Computed values

Formula & Symmetry & System & Functional & Remark & Calculated band gap [eV] & observed \\
\hline
C$_{6}$H$_{8}$N$_{2}$ & P2$_{1}$/c & pressurized to 3 GPa & HSE06+D3(BJ) & - & 3.74 & - \\
HfNi$_{2}$Al$_{5}$ & I4/mmm & (001) in-plane biaxial strain of -1.5% & HSE12s & - & 0.00 & - \\
La$_{3}$AsS$_{3}$ & P2$_{1}$/m & +0.8% [001] uniaxial strain & SCAN0 & - & 1.72 & - \\
Ag$_{2}$CdSiS$_{2}$Se$_{2}$ & C2 & -0.8% [010] uniaxial strain & HSE06 & - & 1.74 & - \\
Cd$_{2}$Sn$_{2}$PSb$_{3}$ & C2 & - & SOGGA & - & 0.00 & - \\
Hg$_{7}$Ag$_{2}$ & P-31m & - & LDA & - & 0.00 & - \\
Ge$_{5}$Si$_{4}$C$_{3}$ & Pm & +1.8% shear deformation between [001] and [010] & vdW-DF2 & - & 0.00 & - \\
Ag3Au5Al6 & Amm2 & at 2.5 GPa & PBEsol & - & 0.00 & - \\
AgCo$_{4}$ & I4/m & in the RhCo$_{4}$ lattice & BEEF-vdW & - & 0.00 & - \\
COS & R3m & pressurized to 6 GPa & HSE06+D3 & - & 5.29 & - \\
Pb3O4 & Pbam & +1% uniaxial strain along [100], other dimensions held & optB88-vdW & - & 1.11 & unstrained Pb3O4 (red lead, P42/mbc): band gap = 2.25 eV \\
HgCoC$_{4}$N$_{4}$Se$_{4}$ & I-4 & (001) in-plane biaxial strain of -0.8% & HISS & doubtful: the k-points may have missed a band edge, or a crossing of bands & 3.82 & - \\
Na$_{4}$SrTe$_{2}$F$_{2}$ & P4/mmm & pressurized to 1 GPa & HSE06@PBE & - & 1.09 & - \\
C$_{2}$H$_{2}$N$_{2}$O & Pnma & pressurized to 1 GPa & B1WC & - & 5.25 & - \\
ordered Mg$_{0.5}$Hg$_{0.5}$Se & C2/c & - & HSE06 & - & 2.09 & - \\
ordered In$_{0.5}$Al$_{0.5}$Cl$_{3}$ & C2 & - & RS-DDH & - & 6.54 & - \\
MnCl$_{2}$ & Cmc2$_{1}$ & - & HISS & - & 6.02 & - \\
TaSeS & R3m & 15% unlike-species pairs, R3m ordering & LDA & - & 0.00 & TaSeS (phase not stated): band gap = 0 eV (a metal, no gap) \\
FePdCu$_{2}$ & I-4m2 & - & HSEsol & - & 0.00 & - \\
CrCo & Pnma & pressurized to 20 GPa & r2SCAN & - & 0.00 & - \\
PtPd2Al & Fmmm & +2% uniaxial strain along [100] & HSE06 & - & 0.00 & - \\
orthorhombic Li$_{4}$Rb$_{3}$KTe$_{4}$ & Pmm2, no. 25 & - & HISS & - & 3.43 & - \\
RbCrSe$_{2}$ & C2/c & - & r2SCAN & - & 0.65 & - \\
Na$_{8}$Mo$_{2}$N$_{4}$SO$_{3}$ & P1 & pressurized to 7.5 GPa & sX-LDA & - & 3.20 & - \\
KBr$_{3}$ & R-3m & - & HSE06 & - & 3.26 & - \\
TiSn$_{2}$Te$_{6}$ & R-3 & - & PBEsol+DMFT & - & 0.00 & - \\
orthorhombic Bi2Se3 & Pnma & -1.5% biaxial strain in the (001) plane & M06-HF & - & 6.00 & unstrained Bi2Se3 (tetradymite type, R-3m): band gap = 0.28 eV \\
Cd$_{2}$WMoN$_{4}$ & P-6m2 & - & AM05 & - & 0.00 & - \\
TiCo$_{5}$ & F-43m & (001) in-plane biaxial strain of +1.5% & PBEsol+DMFT & - & 0.00 & - \\
ScAl$_{3}$C$_{3}$ & P6$_{3}$/mmc & - & r2SCAN & - & 0.29 & - \\
SrPtCl$_{6}$ & R-3m & - & HSE06+D3 & doubtful: it relaxed to a cell whose proportions differ from the given one's by over 8% & 3.12 & - \\
Ca4Bi4O8IBr3 & Cm & -1.5% biaxial strain in the (010) plane & MS-PBEl & - & 3.27 & - \\